First-principles data

When orthorhombic Al1 Cu1 Ti2 (Pmmm) is calculated with LDA, the calculated energy band gap is 0.00 eV.
When orthorhombic Fe2 Mn1 Ni3 (Pmmm) is calculated with r²SCAN, the magnetization M is 1.80 Bohr magnetons per atom.
We ran PET-OMat-S (machine-learned potential) on a (110)-oriented monoclinic C5 W6 surface (C2/m) (thickness t = 8.7 Å) and found that its γ_surf is 1.84 J m⁻².
We ran PW91 on a (110)-oriented rock salt lanthanum monoarsenide surface (Fm-3m) (thickness t = 19.7 Å) (remark: doubtful: it includes the strain energy of another functional's geometry) and found that its γ_surf is 1.10 J m⁻².
When a (001)-oriented tetragonal Co3 Fe2 surface (I4/mmm) (thickness t = 7.1 Å) is calculated with PET-OMat-S (machine-learned potential), the γ_surf is 2.57 J m⁻².
We ran PBEsol+D3(BJ) on an atomically thin sheet of 6H-cadmium diiodide (P3m1) (N = 2 layers) and found that its electron affinity is 3.93 eV.
We ran LDA on the point defect Cd_Al in C15 CaAl2 (1/32 substitution) and found that its density of states within about 0.4 eV of the Fermi energy is 0.505 states/eV per atom.
When triclinic Al2 As2 Ga1 P1 (P1) is calculated with PET-MAD-S 1.6 (machine-learned potential), the bulk modulus B is 70 GPa.